Compound, Symmetry, Functional, Formation energy [eV/atom]
nickel beryllide, "Pm-3m, cubic", DFT (PBEsol), -0.5
smirnite (Bi2O2(TeO3)), -, DFT (r2SCAN), -1.3
Al3BS6, "P1, triclinic", hybrid DFT (HSE06), -1.0
CaCu2Zn3, "P6/mmm, hexagonal", DFT (r2SCAN), -0.2
P2Se2S, "P1, triclinic", r2SCAN+D4, -0.1
ZrReBe, "Pnma, orthorhombic", DFT (PBEsol), -0.3
BaAu, "Pnma, orthorhombic", DFT (r2SCAN), -0.8
Mg4CuTl5, "P4/m, tetragonal", DFT (r2SCAN), 0.0
CsInO2, I-42d, DFT (r2SCAN), -1.7
Ag2BaS2, "P-3m1, trigonal", r2SCAN+rVV10, -1.1
InSeBr, R3m, hybrid DFT (HSE06), -0.8
Fe3Ge, "Pm-3m, cubic", DFT (r2SCAN), -0.1
BiTaO4, P-1, DFT (r2SCAN), -2.4
HfMn2B4, "Immm, orthorhombic", DFT (r2SCAN), -0.6
LaRu2B2, "Fddd, orthorhombic", DFT (r2SCAN), -0.6
NaScO2, C2/c, r2SCAN+rVV10, -3.1